According to r²SCAN, Si: silicon with 2 Sb added and 1 Si removed, in charge state +1, structure 54ffbc has an energy referenced to the starting point of 0.00 eV.

At the DFT code (PBEsol) level, SiC: 4H-SiC with 1 C, 1 N and 1 O added, and 2 Si removed, structure de695f shows an energy referenced to the starting point of 0.86 eV.

According to GGA-PBE, the (10-10) facet of CoSn-type RhPb has a work function φ of 3.9 eV.

According to r²SCAN, BiMn2O6 (P-31m) has a total magnetic moment per atom of 0.6 μB per atom.

At the r²SCAN level, Ti3N4 (P63/m) shows a formation energy per atom of -1.5 eV per atom.

According to VASP (PBEsol), Ge with 50% Si, doped with 10^19.5 cm⁻³ Ga, grown at 850 °C (remark: in holes, at the solubility limit) has a log₁₀(doping limit/cm⁻³) of 20.63.

According to r2SCAN+rVV10, K6CuBiO2 (C2/m) has a formation energy per atom of -0.9 eV per atom.

At the GGA-PBEsol level, threefold-coordinated F in 3 nm HfO2 on 1.6 nm SiO2 with a +0.4 V dipole shows an EOT of 2.28 nm.

At the HSE level, Cd2SbO2(PO4) (Cmc21) shows a total magnetic moment per atom of 0.0 μB per atom.

According to r²SCAN, Dy6Cu16Al7 (Fm-3m) has a V/N of 16 Å³/atom.

At the r2SCAN+rVV10 level, LiBC (P63/mmc) shows a V/N of 8 Å³/atom.

According to Band-to-band tunnelling model with HSE06 gap and PBE momentum matrix elements, 20 µm of 2H-AlGa3N4, doped to 2.4e16 cm⁻³ has a common logarithm of the tunnelling current at the onset of breakdown of -13.2 A/cm².